Calculations on B on C's site next to B on C's site in C (Fd-3m) (charge -1, spin 1/2, about D3d symmetry, nucleus: C with 3 C at 1.53 to 1.54 Å and 1 B at 1.56 Å, 1.56 Å from the atom with the most spin, mean of 6 alike) with hybrid DFT (HSE06) yield a ¹³C isotropic hyperfine parameter a_iso of 2.16 MHz, a b(¹³C) (where A∥ = a + 2b) of 3.13 MHz, a net unpaired spin inside the atomic Voronoi polyhedron of 0.018 electrons and a p-orbital spin population in the atom's PAW sphere of 0.008 electrons.

Calculations on Rh on Si's site in 3C-SiC (F-43m) (3C polytype, charge 0, spin 1/2, about C3v symmetry, nucleus: C with 3 Si at 1.87 to 1.89 Å and 1 Rh at 1.99 Å, 1.99 Å from the atom with the most spin, mean of 3 alike) with PBEsol on HSE06 geometries yield a ¹³C isotropic hyperfine parameter a_iso of -1.82 MHz, a b(¹³C) (where A∥ = a + 2b) of 1.98 MHz and a net unpaired spin inside the atomic Voronoi polyhedron of 0.024 electrons.